First-principles data

Crystal; Space group; System; Functional; Remark; Formation energy relative to the most stable Ar site in the extreme Ti-rich limit, where a native defect has zero formation energy [eV]; Formation energy relative to the most stable Ar site in the extreme Si-rich limit, where a native defect has zero formation energy [eV]; Formation energy above that of the most favorable Ar site, for chemical potentials at the middle of their allowed range [eV]
orthorhombic TiSi2; Fddd, no. 70; Ar substituting for Si, axes labelled so that c > b > a; DFT (r2SCAN); not checked against measurements; 0.00; 1.27; 0.00